crystal & space group & method & V/N [A^3/atom] \\
\hline
KAl3Ti2O9 & P-3 & r2SCAN meta-GGA & 10.5 \\